Calculated properties

[r²SCAN with HSE06 band edges] cubic ZnIn2S4 (space group Fd-3m), Mg on In's site (remark: further charges may be stable): transition level above valence band (0/-1) = 0.39 eV, transition level below conduction band (0/-1) = 1.97 eV
[r²SCAN with HSE06 band edges] delafossite copper aluminum oxide (space group #166), Al vacancy (remark: further charges may be stable): transition level above valence band (-1/-2) = 0.54 eV, transition level below conduction band (-1/-2) = 2.94 eV, transition level above valence band (-2/-3) = 0.92 eV, transition level below conduction band (-2/-3) = 2.56 eV
[hybrid DFT (HSE06)] AgCuGa₂Se₄ (space group #82), Ni on the Cu site: transition level above valence band (+1/0) = 0.46 eV, transition level below conduction band (+1/0) = 0.85 eV
[r²SCAN+rVV10 with HSE06 band edges] SrAu₂S₂ (space group #141), Au antisite on the Sr site: transition level above valence band (+1/-1) = 0.59 eV, transition level below conduction band (+1/-1) = 1.83 eV, transition level above valence band (-1/-2) = 2.38 eV, transition level below conduction band (-1/-2) = 0.04 eV
[hybrid DFT (HSE06)] LuTaO4 (space group I41/a), F on O's site: transition level above valence band (+1/0) = 4.78 eV, transition level below conduction band (+1/0) = 1.23 eV
[hybrid DFT (HSE06)] AlN (aluminum nitride) (space group #216), H interstitial defect: transition level above valence band (+1/-1) = 3.11 eV, transition level below conduction band (+1/-1) = 1.44 eV
[hybrid DFT (HSE06)] chalcopyrite CdGeAs2 (space group I-42d), Li on Cd's site: transition level above valence band (0/-1) = 0.01 eV, transition level below conduction band (0/-1) = 0.51 eV
[DD-RSH-CAM] CdSO₄·H₂O (space group #14), O self-interstitial: transition level above valence band (+1/0) = 2.59 eV, transition level below conduction band (+1/0) = 5.73 eV, transition level above valence band (0/-1) = 4.84 eV, transition level below conduction band (0/-1) = 3.48 eV, transition level above valence band (-1/-2) = 6.27 eV, transition level below conduction band (-1/-2) = 2.05 eV
[hybrid DFT (HSE06)] Cu₂Ga₂Se₃S (space group #5), Si on the Ga site: transition level above valence band (+1/0) = 1.53 eV, transition level below conduction band (+1/0) = 0.01 eV
[hybrid DFT (HSE06)] cubic scandium oxide (space group #206), Mg interstitial defect (remark: further charges may be stable): transition level above valence band (+2/+1) = 4.82 eV, transition level below conduction band (+2/+1) = 0.90 eV, transition level above valence band (+1/0) = 5.14 eV, transition level below conduction band (+1/0) = 0.58 eV
[r²SCAN with HSE06 band edges] Tm₄O₄(BO₃)Cl (space group #14), B vacancy (remark: 4f levels left out): transition level above valence band (-1/-3) = 2.95 eV, transition level below conduction band (-1/-3) = 3.58 eV
[hybrid DFT (HSE06)] La₄SiO₈ (space group #62), F on the O site, crystallographic site 8d, x/a = 0.0, y/b = 0.51, z/c = 0.26: transition level above valence band (+1/0) = 5.05 eV, transition level below conduction band (+1/0) = 0.65 eV, transition level above valence band (0/-1) = 5.39 eV, transition level below conduction band (0/-1) = 0.31 eV